Q: What does rev-vdW-DF2 give for BiCrS₂Br₂ (Pmm2) (uniaxial strain ε = +3.6% along [010])?
A: The a-axis length is 3.737 angstrom, the cell length b is 5.360 angstrom, the lattice parameter c is 8.028 angstrom, the D_calc is 5.008 g cm⁻³, the avg. NN distance rNN is 2.615 angstrom and the smallest first-neighbour distance of bromine is 2.532 angstrom.

Q: What does r²SCAN+rVV10 give for HfPtSe4 (C2/m)?
A: The a-axis length is 13.52 angstrom, the cell length b is 3.728 angstrom, the lattice parameter c is 6.209 angstrom, the D_calc is 7.996 g cm⁻³, the avg. NN distance rNN is 2.567 angstrom and the β (conventional cell) is 113.8 °.

Task: estimate the LDA result for InGaAsSb (R3m) (+1.5% biaxial strain in the (0001) plane).
Answer: a-axis length 4.332 angstrom, lattice parameter c 20.97 angstrom, D_calc 5.572 g cm⁻³, avg. NN distance rNN 2.602 angstrom, smallest first-neighbour distance of arsenic 2.588 angstrom and distance from As to its farthest first-shell neighbor 2.609 angstrom

Q: What does PBEsol give for Zr3Si3N8 (R-3m)?
A: The a-axis length is 5.880 angstrom, the lattice parameter c is 15.20 angstrom, the D_calc is 5.144 g cm⁻³, the avg. NN distance rNN is 1.970 angstrom, the smallest first-neighbour distance of zirconium is 2.017 angstrom and the distance from Zr to its farthest first-shell neighbor is 2.188 angstrom.

Task: estimate the r2SCAN result for HfCo₅NiGe₆ (Cmm2) (pressure: 10 GPa).
Answer: a-axis length 4.945 angstrom, cell length b 8.499 angstrom, lattice parameter c 7.605 angstrom, D_calc 10.06 g cm⁻³, avg. NN distance rNN 2.395 angstrom and smallest first-neighbour distance of hafnium 2.585 angstrom

Q: What does r2SCAN give for a free-standing 2D crystal of ordered W₀.₂₅Mo₀.₇₅O₃ (+2% in-plane uniaxial strain perpendicular to the shortest lattice vector)?
A: The a-axis length is 3.748 angstrom, the cell length b is 7.597 angstrom, the avg. NN distance rNN is 1.800 angstrom, the height difference Δz between the highest and lowest atoms is 6.306 angstrom, the smallest first-neighbour distance of oxygen is 1.662 angstrom and the distance from O to its farthest first-shell neighbor is 1.965 angstrom.

Task: estimate the PBEsol result for GeBiSbSe4 (I-4m2).
Answer: a-axis length 5.713 angstrom, lattice parameter c 11.17 angstrom, D_calc 6.551 g cm⁻³, avg. NN distance rNN 2.810 angstrom, smallest first-neighbour distance of germanium 2.755 angstrom and distance from Ge to its farthest first-shell neighbor 2.859 angstrom

Task: estimate the PBEsol result for Al₂SbBi (Pm).
Answer: a-axis length 7.658 angstrom, cell length b 4.428 angstrom, lattice parameter c 10.83 angstrom, D_calc 5.220 g cm⁻³ and avg. NN distance rNN 2.697 angstrom